Computed values

When BaAu6Sb4 (P-6) is calculated with r2SCAN, the field gradient Vzz (Ba) is -2.42 ×10²¹ V/m², the field gradient's asymmetry (Ba) is 0.00, the quadrupole coupling size (Ba) is 13.8 MHz and the highest NQR line (Ba) is 6.91 MHz.
We ran r2SCAN on La6Au2CN (P21/c) and found that its states at the Fermi level per eV per atom of its element (La 5d) is 0.88, its states at the Fermi level per eV per atom of its element (La 4f) is 0.066, its states at the Fermi level per eV per atom of its element (Au 5d) is 0.076, its states at the Fermi level per eV per atom of its element (C 2p) is 0.17 and its states at the Fermi level per eV per atom of its element (N 2p) is 0.066.
When LiSrTa2O6(OH) (Ama2) is calculated with GW (G0W0 from r2SCAN), the calculated band gap is 4.47 eV.
We ran r2SCAN on NdAu2Al2 (P4/nmm) and found that its volume is 20.2 Å³/atom.